Computed values

C$_{15}$H$_{17}$FN$_{2}$O$_{5}$ (P2$_{1}$); r2SCAN+rVV10 shifted to the HSE06 gap; index of refraction at 589 nm along a principal axis tilted 4° from a: 1.60; refractive index along the b axis at 589 nm: 1.66; refractive index at 589 nm nearly normal to the ab plane: 1.71
TaVI$_{6}$ (P-31m); r2SCAN+U+rVV10 shifted to the HSE06 gap; ordinary-ray index of refraction at a wavelength of 589 nm: 2.61; refractive index n in the crystallographic c direction at λ = 589 nm: 3.03
C$_{13}$H$_{16}$O$_{2}$ (P-1); r2SCAN+rVV10 shifted to the HSE06 gap; index of refraction at 589 nm along a principal axis tilted 47° from a: 1.60; real part of the refractive index at 589 nm with the electric field 41° off the b axis: 1.74; refractive index at 18° from [001] at a wavelength of 589 nm: 1.80
Ba$_{2}$InWO$_{6}$ (I4/mmm); r2SCAN+U shifted to the HSE06 gap; ordinary-ray index of refraction at a wavelength of 589 nm: 2.21; refractive index n in the crystallographic c direction at λ = 589 nm: 2.24
Cs$_{3}$MnZr$_{7}$Cl$_{20}$ (R-3c); r2SCAN+rVV10 shifted to the HSE06 gap; ordinary-ray index of refraction at a wavelength of 589 nm: 2.27; refractive index n in the crystallographic c direction at λ = 589 nm: 2.28
Sr(ClO$_{3}$)$_{2}$ (strontium chlorate) (Fdd2); r2SCAN shifted to the HSE06 gap; n (E ∥ a, λ = 589 nm): 1.70; refractive index along the b axis at 589 nm: 1.71; refractive index n in the crystallographic c direction at λ = 589 nm: 1.63
TlPd$_{2}$S$_{3}$ (R-3m); r2SCAN shifted to the HSE06 gap; ordinary-ray index of refraction at a wavelength of 589 nm: 5.38; refractive index n in the crystallographic c direction at λ = 589 nm: 4.76
RbErP$_{2}$Se$_{7}$ (C2); r2SCAN+rVV10 shifted to the HSE06 gap; refractive index n in the crystallographic c direction at λ = 589 nm: 2.51; refractive index along the b axis at 589 nm: 2.55; n(589 nm) for E ⊥ bc: 2.71